At the DFT-r2SCAN level, YMgCuIn in F-43m shows a plasma frequency of 5.29 eV, a √⟨v_F²⟩ of 8.50 ×10⁵ m/s and an electrical resistivity times electron MFP of 15.0 ×10⁻¹⁶ Ω m².